DFT results

monoclinic ZrO2 (P21/c), Cl on O's site next to Ta on Zr's site, charge -1, spin 1/2, on the O site with 3 Zr at a mean 2.09 Å, about C1 symmetry, nucleus: O with 2 Zr at 2.06 to 2.13 Å and 1 Ta at 2.09 Å, 2.09 Å from the atom with the most spin | DD-PBE0 on HSE06 geometries (remark: this charge is never the stable one; the sign means little, as η is near 1) | electric quadrupole interaction constant eQV_zz/h of O-17 -1.55 MHz
α-quartz silica (P3_221, #154), (S(O) + O(i)) complex, charge +1, spin 1/2, about C1 symmetry, nucleus: O with 2 Si at 1.59 to 1.63 Å, 2.93 Å from the atom with the most spin | r2SCAN on HSE06 geometries | electric quadrupole interaction constant eQV_zz/h of O-17 -4.72 MHz | net unpaired spin inside the atomic Voronoi polyhedron 0.017 electrons
α-alumina (R-3c, #167), Mo(Al) defect, charge -1, spin 1, about C3 symmetry, nucleus: O with 3 Al at 1.80 to 2.00 Å and 1 Mo at 2.12 Å, 2.12 Å from the atom with the most spin, mean of 3 alike | r2SCAN on HSE06 geometries | electric quadrupole interaction constant eQV_zz/h of O-17 2.28 MHz | net unpaired spin inside the atomic Voronoi polyhedron 0.048 electrons
monoclinic hafnium oxide (P2_1/c, #14), (Ba(Hf) + C(O)) complex, charge +1, spin 1/2, on the O site with 3 Hf at a mean 2.08 Å, about C1 symmetry, nucleus: O with 1 C at 1.42 Å and 3 Hf at 2.21 to 2.35 Å, 1.42 Å from the atom with the most spin | r2SCAN on HSE06 geometries (remark: this charge is never the stable one) | electric quadrupole interaction constant eQV_zz/h of O-17 -7.52 MHz | net unpaired spin inside the atomic Voronoi polyhedron 0.085 electrons
C-type yttrium oxide, (Ge(Y) + H(i)) complex, charge -1, spin 1/2, on the Y site with 6 O at a mean 2.28 Å, about C1 symmetry, nucleus: O with 1 Ge at 1.93 Å and 3 Y at 2.24 to 2.41 Å, 1.93 Å from the atom with the most spin | r2SCAN on HSE06 geometries (remark: this charge is never the stable one) | electric quadrupole interaction constant eQV_zz/h of O-17 -2.70 MHz | net unpaired spin inside the atomic Voronoi polyhedron 0.057 electrons
antiferrodistortive strontium titanate, vanadium at the Ti position, charge 0, spin 1/2, about C1 symmetry, nucleus: O with 1 V at 1.75 Å, 1 Ti at 2.19 Å and 2 Sr at 2.70 to 2.73 Å, 1.75 Å from the atom with the most spin | r2SCAN on HSE06 geometries (remark: some of the distortion may be the host's own) | electric quadrupole interaction constant eQV_zz/h of O-17 -0.52 MHz | net unpaired spin inside the atomic Voronoi polyhedron -0.052 electrons
beta-gallium oxide, (Fe(Ga) + N(O)) complex, charge +1, spin 5/2, on the Ga site with 6 O at a mean 2.00 Å and the O site with 3 Ga at a mean 1.87 Å, about Cs symmetry, nucleus: O with 3 Ga at 1.87 to 2.09 Å and 1 Fe at 2.01 Å, 2.01 Å from the atom with the most spin | r2SCAN on HSE06 geometries | electric quadrupole interaction constant eQV_zz/h of O-17 -2.51 MHz | net unpaired spin inside the atomic Voronoi polyhedron 0.116 electrons
MgO (magnesium oxide) (Fm-3m, #225), (Al(Mg) + B(Mg)) complex, charge +1, spin 1/2, about Cs symmetry, nucleus: O with 1 Al at 1.91 Å and 4 Mg at 1.99 to 2.17 Å, 2.76 Å from the atom with the most spin, mean of 2 alike | HSE06 hybrid DFT (remark: the sign means little, as η is near 1) | electric quadrupole interaction constant eQV_zz/h of O-17 -2.58 MHz | η 0.90
zircon (ZrSiO4), (F(O) + H(i)) complex, charge +1, spin 1/2, about C1 symmetry, nucleus: O with 1 Si at 1.61 Å and 2 Zr at 2.21 to 2.23 Å, 2.21 Å from the atom with the most spin | DD-PBE0 on HSE06 geometries (remark: this charge is never the stable one; the sign means little, as η is near 1) | electric quadrupole interaction constant eQV_zz/h of O-17 -2.67 MHz
ordered Hf0.5Zr0.5O2 (Pc, #7), (Al(Hf) + Ti(Hf)) complex, polar orthorhombic phase, Hf and Zr in alternate (001) planes, charge -2, spin 1/2, about C1 symmetry, nucleus: O with 2 Zr at 2.09 to 2.22 Å, 1 Al at 2.10 Å and 1 Ti at 2.12 Å, 2.12 Å from the atom with the most spin | DD-PBE0 on HSE06 geometries (remark: the sign means little, as η is near 1) | electric quadrupole interaction constant eQV_zz/h of O-17 0.79 MHz
HfSiO4 (hafnium silicate) (I4_1/amd, #141), Fe(Hf) defect, charge 0, spin 3, about C1 symmetry, nucleus: O with 1 Si at 1.62 Å, 1 Hf at 2.10 Å and 1 Fe at 2.12 Å, 2.12 Å from the atom with the most spin, mean of 2 alike | r2SCAN on HSE06 geometries (remark: the ground state is unsure) | electric quadrupole interaction constant eQV_zz/h of O-17 2.72 MHz | net unpaired spin inside the atomic Voronoi polyhedron 0.110 electrons
rutile germanium dioxide, vanadium at the Ge position, charge 0, spin 1/2, about D2h symmetry, nucleus: O with 3 Ge at 1.87 to 1.92 Å, 3.45 Å from the atom with the most spin, mean of 4 alike | r2SCAN on HSE06 geometries | electric quadrupole interaction constant eQV_zz/h of O-17 7.83 MHz | net unpaired spin inside the atomic Voronoi polyhedron 0.002 electrons
rutile titanium dioxide, Pt(Ti) defect, charge +2, spin 1, about C1 symmetry, nucleus: O with 3 Ti at 1.91 to 2.00 Å, 2.77 Å from the atom with the most spin, mean of 2 alike | r2SCAN on HSE06 geometries (remark: the sign means little, as η is near 1) | electric quadrupole interaction constant eQV_zz/h of O-17 1.10 MHz
wurtzite zinc oxide (P6_3mc, #186), Rh(Zn) defect, charge 0, spin 3/2, about C3v symmetry, nucleus: O with 4 Zn at 1.96 to 1.98 Å, 5.01 Å from the atom with the most spin, mean of 6 alike | r2SCAN on HSE06 geometries (remark: the sign means little, as η is near 1) | electric quadrupole interaction constant eQV_zz/h of O-17 0.17 MHz
bixbyite indium oxide (Ia-3, #206), (N(O) + Sn(In)) complex, charge +1, spin 1/2, on the In site with 6 O at a mean 2.18 Å, about C1 symmetry, nucleus: O with 4 In at 2.10 to 2.24 Å, 2.92 Å from the atom with the most spin | r2SCAN on HSE06 geometries | electric quadrupole interaction constant eQV_zz/h of O-17 -2.24 MHz | net unpaired spin inside the atomic Voronoi polyhedron 0.037 electrons
rutile SnO₂ (P4₂/mnm), substitutional Re on the Sn site, charge +2, spin 1/2, about D2h symmetry, nucleus: O with 3 Sn at 2.06 to 2.07 Å, 3.61 Å from the atom with the most spin, mean of 4 alike | r2SCAN on HSE06 geometries | electric quadrupole interaction constant eQV_zz/h of O-17 6.46 MHz | net unpaired spin inside the atomic Voronoi polyhedron 0.001 electrons